Simulation summary

- Co5FeGa2 (P4/mmm, tetragonal): r²SCAN mass per unit volume 8.84 g/cm3, energy relative to competing phases -3 meV atom⁻¹, cohesion energy 4.42 eV per atom, total DOS at the Fermi energy 0.28 per eV per atom
- PdAl31Bi16Sb16 (C2): r2SCAN+rVV10 mass per unit volume 5.32 g/cm3, energy relative to competing phases 69 meV atom⁻¹, cohesion energy 3.30 eV per atom